DFT results

r2SCAN run on ScBi₃O₆ [R3̄] finished: heat of formation = -1.87 eV/atom
r²SCAN+rVV10 run on AgYCaTe₂Se [Cmcm], T/K = 300 finished: median mean free path Λ of thermal energy carriers = 14 nm, thermal-conductivity-weighted median phonon group velocity = 1.7 km s⁻¹, median lifetime of heat-carrying phonons = 7.2 ps